With RPBE, we obtain for a Si dangling bond (backed by three C) near the interface of Al2O3 on 4H-SiC(0001) (0.8 Å into the 4H-SiC from interface 1, the Si face, (0001), of 4H-SiC against Al2O3, total charge 0, reaction: Si• + NH3 → Si-NH2 + H) (remark: one path at one site in one model; an end point may not be fully relaxed; more than one step, with one saddle converged; not checked against measurements) a transition-state energy, ETS, with the bare neutral dangling bond and NH3 in the gas phase as the energy zero of 1.61 eV.
With r²SCAN, we obtain for an O atom (bonded to 3 In; 2.91 Å from the defect) at an O vacancy with one H 2.2 Å away (charge -1; as H on metal; the missing O was bonded to 3 In and 1 Ga; the metals nearest to the vacant site are Ga at 1.6 Å, In at 2.2 Å, In at 2.5 Å, In at 2.5 Å and Ga at 3.4 Å) in a-InGaZnO (In:Ga:Zn = 2:1:2) (remark: such values missed their lab check; a learned potential made the glass; it may ionize in a larger cell; metals trap two of the electrons, and in HSE06 such forms are almost never as stable as charge +1) a ¹⁷O quadrupolar coupling constant C_Q of 6.02 MHz and a quadrupolar asymmetry of 0.14.
Calculations on a Si vacancy near the interface between SiO2 and relaxed Si0.25Ge0.75(001) (8.0 Å into the Si0.25Ge0.75 from interface 1, at a site bonded to 3 Ge + 1 Si) with HSE (remark: one site in one model; shallow levels aren't counted; includes a wider rearrangement of the stack) yield a q(EF = E_VBM), Si0.25Ge0.75 of 0.00 e and a stable charge state at the CBM of Si0.25Ge0.75 of -2 e.
With r²SCAN, we obtain for an O atom (neighbours Zn at 2.15 Å (which has 4 O), In at 2.15 Å (6 O), In at 2.17 Å (5 O), In at 2.31 Å (3 O), Zn at 2.39 Å (5 O); 4.4 Å from the defect) at an O vacancy holding one H (charge 0; as H on metal; the missing O was bonded to 1 In, 1 Ga and 1 Zn; nearest metals Ga at 2.0 Å, In at 2.1 Å, Zn at 2.5 Å, Zn at 3.3 Å and Zn at 3.7 Å) in a-InGaZnO (In:Ga:Zn = 5:1:6) (remark: not checked against measurements; a learned potential made the glass; it may ionize in a larger cell; this form is never the stable one in HSE06) an isotropic hyperfine interaction constant of the ¹⁷O nucleus of -46.5 MHz, a principal value of A(¹⁷O) with the smallest magnitude of -35.2 MHz, a ¹⁷O hyperfine principal value (intermediate in magnitude) of -35.3 MHz and a principal value of A(¹⁷O) with the largest magnitude of -69.2 MHz.
With ωB97M-V/SMD//B3LYP-D4, we obtain for the wet-etch step in which aqueous H2O2 breaks the Zr-O bond of the ZrO2 cluster model Zr(OH)3-OZr(OH)3 while keeping its own O-O bond (3 further explicit waters, etchant at 1 mol/L, a path on which the metal first binds the new group) (remark: this method missed its lab check; the metal has fewer neighbors than in many solids, so may react far more easily than its film; the metal may hold too few waters; ωB97M-V's barriers on metals are below measured ones; forms with a further bridge, which can be much lower, were left out) an in vacuo electronic energy contribution to the free energy of activation at 25 °C of 40.0 kJ mol⁻¹, a solvation part of ΔG_act (continuum model, T = 25 °C) of 13.2 kJ mol⁻¹, a ZPE contribution to ΔG‡ at 25 °C of 1.4 kJ mol⁻¹, a thermal enthalpy component of the free energy barrier at 25 °C of -1.7 kJ mol⁻¹ and a contribution of the entropy of activation to ΔG‡ at 25 °C (−TΔS‡) of 0.8 kJ mol⁻¹.
With harmonic transition-state theory on RPBE//rev-vdW-DF2, we obtain for *Ir(CH2CHCH2)3 → *Ir(CH2CHCH2)2(CH2CCH2) + *H on Ir(211) predosed with oxygen to 7.7 atoms nm⁻² (1.82 nm² cell) (remark: may be too fast, as any rise to the separated fragments isn't counted) a log10 of the forward rate constant in s⁻¹ at 200 °C of -23.1, a log10 of the forward rate constant in s⁻¹ at 300 °C of -17.0, a log10 of the forward rate constant in s⁻¹ at 400 °C of -12.7 and a log10(reaction probability per collision from the gas) at 300 °C, site blocking by the layer ignored of -36.3.
With ωB97X-D3(BJ), we obtain for the homogeneous gas reaction in which PtH2F4 and AlH3 swap ligands to yield PtH3F3 and AlH2F a bond length r(Pt–F) (reactant 1, reacting bond) of 2.10 Å, a Mayer bond order of the first reactant's reacting platinum–fluorine bond of 0.38, a net charge on the Pt atom in reactant 1 by Hirshfeld partitioning of 0.69 e, a reacting Al-H bond distance in reactant 2 of 1.59 Å, a MBO of the reacting Al–H bond in reactant 2 of 0.95 and a Hirshfeld charge on Al in the second reactant of 0.49 e.
With HSE, we obtain for an extra Ni atom on the Se side of free-standing Janus monolayer MoSSe in the 2H phase (remark: such sites, shapes and spins missed their lab check) a h_Ni above the outer atomic plane (q = 0) of 1.02 Å and a Ni Bader charge, charge state 0 of 0.16 e.